Calculated properties

amorphous Ru54Al36C10 (a-Ru54Al36C10), prepared by the melt-quenching technique / DFT-PBEsol (remark: a learned potential made the glass) / shortest C–C distance: 2.73 Å / shortest C–Al distance: 2.04 Å / shortest C–Ru distance: 1.89 Å / shortest Al–Al distance: 2.47 Å / shortest Al–Ru distance: 2.37 Å / shortest Ru–Ru distance: 2.39 Å
clean m-ZrO2(-111), Co atom (in C12H10Co2O6; bonded to 4 C and Co, and to O of the surface) of reacted dicobalt hexacarbonyl tert-butylacetylene (rearranged), 0.75 nm⁻² coverage / HSE06 ΔSCF on r2SCAN+rVV10 geometries (remark: its lab check passed, but had no case like this; its calibration, in a metal, may not carry over; other products may be lower; less sure for a transition metal in a compound) / Co 2p3/2 core-level binding energy (CLBE, from the surface's pre-adsorption vacuum level, aligned to one measured peak): 786.64 eV
substitutional Ti on the W site in amorphous Ta40W35Si25, average over sites / DFT-r2SCAN (remark: a learned potential made the glass) / Bader charge on the Ti atom: 1.14 e / Bader volume of Ti: 10.3 Å^3 / magnetic moment of Ti: 0 Bohr magnetons / distance between Ti and the closest atom: 2.46 Å
TiSi2 (space group Fddd, no. 70), chromium atoms randomly occupying titanium lattice sites, 11.9 per 100 lattice sites, i.e. 36% of the Ti sublattice, ferromagnetic initialization, static lattice, directionally averaged, two-current model / LDA + Kubo-Greenwood on PBEsol geometries (remark: spin mixing could raise it) / residual resistivity ρ0: 151 μΩ-cm / ratio of residual resistivity ρ0 to defect content: 13 μΩ cm per % of sites
reaction Co(tmeda)Cl2* → Co(CH3N(CH3)CH2CHN(CH3)CH3)Cl2* + H* on Si-terminated CoSi2(111) precovered with 8.1 Cl per nm², 1.49 nm² cell, tmeda: tetramethylethylenediamine / harmonic transition-state theory on optB88-vdW//rev-vdW-DF2 (remark: the same calculation in rev-vdW-DF2 missed its lab check on clean surfaces' barriers; the surface itself rearranges; the barrier may be far too high, as the path may not begin at the reactant's lowest pose; may be too fast, as any rise to the separated fragments isn't counted) / log₁₀ of the forward rate constant kf (s⁻¹) at 200 °C: -10.6 / log₁₀ of the forward rate constant kf (s⁻¹) at 300 °C: -6.5 / log₁₀ of the forward rate constant kf (s⁻¹) at 400 °C: -3.6
Si-O hydrolysis step in acidic wet etching of SiO2 (modeled by the Si(OH)2F-OSi(OH)3 cluster) with aqueous H3O⁺, with 4 extra explicit water molecules and 1 M etchant, via an associative route / ωB97M-V/SMD//B3LYP-D4 (remark: this method missed its lab check; the change with temperature is unreliable; probably too high, as the hydronium must stay beside the bond) / activation free energy at 80 °C (largest rise from the reactants or any earlier minimum): 81.9 kJ/mol / log10 of the pseudo-first-order Eyring rate constant per bond in s⁻¹ at 80 °C and 1 mol/L etchant: 0.7 / activation free energy at 160 °C (largest rise from the reactants or any earlier minimum): 102.0 kJ/mol / log10 of the pseudo-first-order Eyring rate constant per bond in s⁻¹ at 160 °C and 1 mol/L etchant: 0.7
amorphous In-Ga-Zn-O (In:Ga:Zn = 1:1:4), H atom (neighbours Ga at 1.68 Å (which has 3 O), Zn at 1.75 Å (3 O); nearest O at 2.78 and 2.83 Å) at an O vacancy holding one H (charge 0; as H on metal; the missing O was bonded to 1 Ga and 2 Zn; nearest metals Ga at 1.9 Å, Zn at 2.0 Å, Zn at 2.3 Å, In at 2.8 Å and Zn at 3.5 Å) / LAK on r2SCAN geometries (remark: a learned potential made the glass; it may ionize in a larger cell; this form is never the stable one in HSE06) / atomic s spin population ρs in the PAW sphere: 0.014 electrons
HfO2/SiO2 on Si0.75Ge0.25(001) strained to Si, Si atom (bonded to 1 S at 2.11 Å, 2 Ge at 2.34 Å and 1 Si at 2.42 Å; bonded to the added S; 0.9 Å into the Si0.75Ge0.25 from the Si0.75Ge0.25/SiO2 interface at the channel's lower face) at a Si dangling bond (backed by two Ge and one Si) with added S (charge -1; 0.2 Å into the Si0.75Ge0.25 from the Si0.75Ge0.25/SiO2 interface at the channel's lower face) in a stack / PBEsol ΔSCF on HSE06 geometries (remark: atoms' shifts narrowly missed their lab check; one small model of the interface; the alloy is an ordered stand-in; the frozen core made Si's shifts 12% too large in test molecules) / Si 2p core-level shift (CLS) referenced to the same atom in the defect-free cell: 0.34 eV / Si 2p chemical shift due to initial-state effects, relative to the same atom in the defect-free system: 0.39 eV / ΔEB^final(Si 2p), screening term only, vs. the same atom without the defect: -0.05 eV
hydroxylated α-Al2O3(0001), with 15.3 bridging OH per nm², Si atom (in C4H10O2Si; bonded to 2 O, and to 2 O of the surface) of the adsorbed product of the step O-H* + O-Si(OEt)3* → (O)2Si(OEt)2* + EtOH (earlier: Si(OEt)4 binds at O-H and loses OEt as EtOH), coverage 0.73 per nm² / r2SCAN+rVV10 (remark: the product may have lower forms) / minimum Si–O bond length: 1.64 Å / longest Si–O bond length: 1.66 Å / length of the shortest bond from silicon to surface oxygen: 1.60 Å / max. Si-O bond length (adsorbate-substrate): 1.63 Å / height along the surface normal, measured from the adsorbate-free slab's topmost heavy atom: 1.2 Å
substrate-free Hf0.5Zr0.5O2 film with a thickness of 8 cation layers, cut parallel to the (101) plane of the polar Pca21 crystal, P ∥ c, alt. Hf/Zr planes, O swapped for 2 F on both sides, 3× per side per 37 Å² / r2SCAN+rVV10 (remark: not checked against measurements; it may have no barrier to the lower form; only metastable) / relative change in interlayer spacing from the bulk value for cation layers 7 and 8 (layer 1 at the positive face of the polarisation): 0.5 %
the reaction RuOF4* → RuOF3* + F* on Ru(0001) precovered with 13.8 Al per nm², 1.02 nm² cell / r2SCAN+rVV10//rev-vdW-DF2 (remark: the same calculation in rev-vdW-DF2 missed its lab check on clean surfaces' barriers; further bonds break past the saddle) / saddle-point energy with respect to the gaseous reactant: -8.43 eV / ΔΔE_TS (covered − clean, each vs. gas phase): -3.34 eV
single indium adatom on the germanium (100)-(2×1) surface with one hydrogen atom bonded to every dimer atom / transition-state theory on rev-vdW-DF2 with r2SCAN+rVV10's prefactor (remark: the same calculation in r2SCAN+rVV10 missed its lab check on barriers) / hopping rate per path in the second easiest direction at 25 °C: 300000 s⁻¹ / hopping rate per path in the second easiest direction at 100 °C: 5.9e+06 s⁻¹ / hopping rate per path in the second easiest direction at 250 °C: 1.8e+08 s⁻¹ / hopping rate per path in the second easiest direction at 400 °C: 1.1e+09 s⁻¹
non-crystalline Ga-Zn oxide of metal composition Ga:Zn = 1:2, O atom (bonded to 1 Ga and 3 Zn; 3.53 Å from the defect) at an O vacancy (charge 0; the missing O was bonded to 1 Ga and 2 Zn; nearest metals Ga at 1.5 Å, Zn at 1.5 Å, Zn at 2.1 Å, Ga at 3.2 Å and Zn at 3.4 Å) / DFT-r2SCAN (remark: not checked against measurements; a learned potential made the glass; with the core hole its sign may differ) / O 1s BE shift (initial state only) vs. mean O BE of the defect-free film: 0.58 eV / O 1s BE shift (initial state only, same atom, defective minus pristine): 0.10 eV
Bi3SbTe6 (space group R-3m), O on Te's site, an ordered alloy, on the 6c site with 3 Bi neighbours at a mean 3.07 Å / DD-RSH-CAM / dNN(O–Bi) at q = 0: 2.29 Å / O displacement from the ideal lattice site, charge state 0: 1.27 Å
Cr at the Σ3 (112)[1-10] symmetric tilt grain boundary in fcc Cu, substituting on the most open Cu site, one solute atom per 0.63 nm² / DFT-r2SCAN (remark: this method missed its lab check) / segregation energy relative to a substitutional site in bulk Cu (negative = favorable segregation): -0.17 eV
alpha-quartz SiO2, defect pair of a substitutional aluminum impurity at the silicon site and a substitutional sulfur impurity at the oxygen site (AlSi–SO), charge +2, spin 1/2, about C1 symmetry, nucleus: Si with 3 O at 1.58 to 1.59 Å and 1 S at 2.35 Å, 2.35 Å from the atom with the most spin / PBEsol on HSE06 geometries (remark: the isotropic part lacks core polarization) / isotropic HFCC of ²⁹Si: 18.5 MHz / axial spin-dipolar term b of the ²⁹Si A-tensor (A∥ = a_iso + 2b): 0.57 MHz